First-principles data

rock salt SnSe [Fm-3m], I replacing Se, 1 in 16 | SOGGA (remark: doubtful) | substitution energy 0.48 eV
Y9Zn2Ga [Cmmm] | PET-MAD-S 1.6 (machine-learned potential) | shear modulus (Hill average) 27.47 GPa | Young's modulus (Hill average) 68.91 GPa | highest zone-centre vibration of the computed cell 164.1 cm⁻¹ | energy of mixing from Y3Zn and Y3Ga in the P4/mmm structure -6.497 meV/atom | Poisson's ratio (Hill average) 0.254 | longitudinal speed of sound in a polycrystal 4.117 km/s
CeRh2Sn2 [P4/nmm] | DFT-HSE06 | net moment 0.20 μB/atom
Sc2IrCoGa4 [Amm2], (010) slab, 8.1 Å film | DFT-r2SCAN | mean distance to the nearest neighbour 2.499 Å | distance between the film's outermost nuclei 6.253 Å | shortest distance between two atoms 2.365 Å
ScTaO4 [P2/m] | TASK (remark: doubtful) | hole mass (harmonic mean over directions) 2.570 m_e
AuZn5 [P2_1/m], (010) slab, 8.0 Å film | AM05 (remark: doubtful: it includes the strain energy of another functional's geometry) | surface energy 1.52 J/m2
Ga8P3As3Sb2 [Amm2] | DFT-HSE06 | computed widest gap near the Fermi level 1.069 eV | computed gap between filled and empty levels 1.069 eV
Ca4PdPt3In2 [P1] | DFT-PBEsol | bulk modulus 74 GPa